formula  case  functional  remark  removal energy (at the easiest site found, with any ligands taken from the surface) [eV]
initially bare GaAs(110), after adsorbing 17.7 O per nm²  removal of one surface atom as Ga(g), 1.35 nm² cell  r2SCAN+rVV10  not checked against measurements; a rebuilt layer, which a real surface needn't reach; an upper bound  6.13
Cl-exchanged Ge(110):H (one H per top Ge atom) with 4.4 H per nm² converted to Cl  removal of one surface atom as GeCl4(g), surface area of 1.36 nm² per cell  rev-vdW-DF2//r2SCAN+rVV10  not checked against measurements; an upper bound  4.38
4H-SiC(0001̄) with one H on each top C atom, after adsorbing 1.0 O per nm²  removal of one surface atom as Si(g), surface area of 0.98 nm² per cell  HSE06//r2SCAN+rVV10  not checked against measurements; a rebuilt layer, which a real surface needn't reach; an upper bound; on the hexagonally stacked one of this polytype's two terraces  8.78